SG4 gives Au2In2S3Te in C2 (remark: doubtful) a directional harmonic mean hole mass ⟨1/mh*⟩⁻¹ of 0.999 m_0.
r²SCAN predicts that Fe3B2 in P4/mbm (1.5 GPa) has a magnetization M of 1.36 Bohr magnetons per atom.